Formula	Space group	Case	Functional	Result
BaMg2Cd3	P4/mmm	-	PET-OMat-S (machine-learned potential)	wavenumber of the lowest-lying optical phonon at the Brillouin zone centre (negative if imaginary) 52.62 cm⁻¹
HfZr₂S₅Te	#1	(001)-plane biaxial strain: +1%	rev-vdW-DF2	atomic volume 24 Å3/atom